| Crystal | Symmetry | System | Theory | Result |
|---|---|---|---|---|
| Zr2Si | #140 | Zn-for-Zr substitution, 1/16 substitution | r2SCAN meta-GGA | cell length a 6.610 Å; c 5.273 Å; mean dopant-site bond length (CN = 15) 3.212 Å; lattice volume change on a per-atom basis -0.987 % |
| FrHPo (010) surface | #38 | slab thickness = 6.2 Å | HSE06 hybrid DFT | surface formation energy 0.14 J m-2 |
| BaV2O6 (010) surface | #14 | slab thickness = 7.9 Å | GGA-PBEsol | surface formation energy 0.59 J m-2 |
| Au4Ag4Sn | I4/mmm | - | GGA-PBEsol | bulk modulus B 131 GPa |